Simulation summary

At the RPBE//rev-vdW-DF2 level, the dissociation of adsorbed CHCC into adsorbed CH and C2 on the Si-terminated (112) surface of tetragonal MoSi2 (remark: not checked against measurements; the surface itself rearranges) shows a reaction energy (each species adsorbed separately) of 0.96 eV.